Simulation summary

PET-OMat-S (machine-learned potential) predicts that Ru2Ni in P-62m has a C44 of 104.1 GPa, a Poisson's ratio (Voigt–Reuss–Hill average) of 0.303, a polycrystalline P-wave velocity of 6.081 km/s, a S-wave velocity of the polycrystalline material of 3.232 km/s and a Debye temperature (elastic) of 458.7 K.
r2SCANh predicts that Mn4Se3Te in Pmm2, #25 (-3.6% [100] uniaxial strain) has a maximum spin magnetic moment on a single atom of 4.373 μ_B.
revTPSS gives a sheet of CdCl2 (uniaxial strain ε_yy = +3%, y in-plane and ⊥ shortest lattice vector) a computed energy band gap of 4.15 eV.
HSE06@PBE predicts that SrCd3F8 in Pm-3m (at 4 GPa) has a computed direct gap E_g,dir of 5.766 eV.
PBE gives Na6CSe in P-6m2, #187 (at the lattice parameters of Na6CTe) a density of states N(E) averaged over approximately E_F ± 0.2 eV of 0.247 states/eV per atom.
PBEsol predicts that SnSi2O6 in C2 (on the lattice of TiSi2O6) (remark: doubtful) has a hole eff. mass (directional harmonic avg.) of 3.056 mₑ.
PBE predicts that HfVC in P3m1, #156 has a volume per atom of 13.6 Å^3/atom.
GLLB-SC gives MgCd3Se2Te2 in P3m1 a conduction-band effective mass of 0.15 mₑ.
PBEsol gives a sheet of GaS (at the lattice parameters of GaSe) (remark: without LO-TO splitting) a maximum zone-center phonon frequency (no LO-TO splitting) of 329 cm⁻¹.
HSE06 gives Ge3TiO8 in C2/m, #12 a computed energy band gap of 3.59 eV.
MACE-MPA-0 (machine-learned potential) predicts that InGa3O6 in Cm has a lowest optical phonon frequency at Γ (imaginary shown as negative) of 66.85 cm⁻¹.
PBE predicts that MgZn2O3 in Cmc21 (Cmc21 order with 44% unlike pairs) has a heat of formation of -1.85 eV per atom.